DFT results

Within DD-PBE0, N on O's site in amorphous InGaZnO4 (at an O site originally bonded to Ga at 1.89 Å, Zn at 2.02 Å, In at 2.18 Å) (remark: a learned potential made the glass; not checked against measurements, and a related check on crystals missed; one site in one model) is found to have a (1+/1−) level's depth below the conduction band minimum of 1.52 eV and a (1+/1−) level relative to the valence band maximum of 1.91 eV.